formula & space group & functional & remark & formation energy per atom [eV/atom] \\
\hline
TlIn4I5 & Immm, orthorhombic & DFT-r2SCAN & - & -0.67 \\
CsCl2 & C2/m, monoclinic & BEEF-vdW & - & -1.51 \\
WPtCu & P-6m2, hexagonal & r2SCAN+SOC & - & -0.03 \\
BeAlB & F-43m, cubic & DFT-PBEsol & - & -0.05 \\
Ti3Ir2CuGaAl2 & Amm2, orthorhombic & r2SCAN+D3(BJ)-ATM & - & -0.75 \\
MgGa2As2O7 & R32 & DFT-r2SCAN & - & -1.82 \\
InGa3PAs3 & P3m1, trigonal & DFT-r2SCAN & - & -0.40 \\
Sr3WO6 & C2/m, monoclinic & DFT-PBEsol & - & -2.81 \\
K2CrH5 & P4/mmm, tetragonal & DFT-PBEsol & - & -0.13 \\
MgCdSSe & Pmm2, orthorhombic & DFT (LDA) & - & -0.99 \\
SrPb4Se2S3 & Immm, orthorhombic & PET-OMAD-S (machine-learned potential) & - & -0.85 \\
SrCu3Ag2 & P6/mmm, hexagonal & DFT-PBEsol & - & -0.05 \\
Fr2SnCl4 & I4/mmm, tetragonal & r2SCAN+SOC & - & -1.77 \\
MgGe2S2Se & Immm & mBEEF & - & -0.53 \\
Ti3Mo2Ni & P4/mmm, tetragonal & TPSS & - & -0.19 \\
Ga3B2As5 & Imm2 & PET-OMat-S+D3(BJ) (machine-learned potential) & - & -0.06 \\
BeHg2TeSe2 & Cmc21, orthorhombic & DFT (LDA) & doubtful: it includes the strain energy of another functional's geometry & -0.28 \\
In5GaP4Sb2 & C222, orthorhombic & DFT-r2SCAN & - & -0.29 \\
Zr2PdNi3In2 & P-4m2, tetragonal & DFT-r2SCAN & - & -0.50 \\
Ag2CuGeS4 & I-4, tetragonal & DFT-PBEsol & - & -0.25 \\
Al3N2As & P63mc, hexagonal & PET-OMAD-S (machine-learned potential) & - & -0.79 \\
Sc2N & P63mc, hexagonal & r2SCAN+rVV10 & doubtful: it includes the strain energy of another functional's geometry & -1.48 \\
CsNa2As & R-3m, rhombohedral & PET-MAD-S 1.6 (machine-learned potential) & - & -0.48 \\
Sc2MnAgC & P4/mmm, tetragonal & DFT-PBEsol & - & -0.36 \\
AgAuS & P21/m & HSE06+D3(BJ) & - & -0.05 \\
Sc2S & P4/nmm, tetragonal & RPA@r2SCAN & doubtful: it includes the strain energy of another functional's geometry & -1.39 \\
AuSn2In & I-4m2, tetragonal & DFT-HSE06 & - & 0.08 \\
Rb2SeF4Br2 & I4/mmm, tetragonal & DFT (LDA) & - & -2.04 \\
HfSiC2 & P3m1, trigonal & DFT-r2SCAN & - & -0.21 \\
HgBe4STe4 & R3m, rhombohedral & DFT-r2SCAN & - & -0.41 \\
Al2BiAsTe4 & P2/m, monoclinic & DFT-PBEsol & - & -0.07 \\
Ga2CO & R-3m & r2SCAN+rVV10 & - & -0.51 \\